Calculated properties

ZnFe2 (space group Cmcm) by r²SCAN => formation energy 0.04 eV per atom
AgAlO2 (space group Pna21) by r²SCAN => calculated least direct gap 1.49 eV